Formula	Space group	System	Theory	Result
Co<sub>2</sub>CaSi<sub>4</sub>O<sub>12</sub>	C2	-	DFT (LDA)	net magnetization 0.2 μB/atom
Ge<sub>2</sub>SbAuTe<sub>5</sub>	P3m1	under biaxial strain of +2% in the (0001) plane, other dimensions fixed	DFT (LDA)	electronic DOS in a window of about ±0.2 eV centered on the Fermi energy 0.702 states/eV per atom